Calculated properties

compound & method & partial atomic charge (Hirshfeld) on W in product 1 [e] & r(H–F) for the bond formed in the second product [angstrom] & Mayer bond order (MBO) of the newly formed H–F bond in the second product \\
\hline
the gas-phase abstraction WF5 + H → WF4 + HF & ωB97X-D3(BJ) & 0.69 & 0.93 & 0.97 \\